Computed values

According to HSE06, a Si dangling bond (backed by two C and one N) with added SH near the interface of nitrided SiO2 on 4H-SiC(11-20) (0.7 Å into the 4H-SiC from interface 1) (remark: one site in one model; shallow levels aren't counted; a lower structure may be missing; its depth differs with its charge) has a stable charge across the gap of 4H-SiC of 0.00 e.